First-principles data

L10 PdAu | PBE | bulk modulus: 155 GPa
Th2S3-type titanium sesquioxide(100) slab, slab thickness = 3.9 Å | PBE | ionization energy: 4.5 eV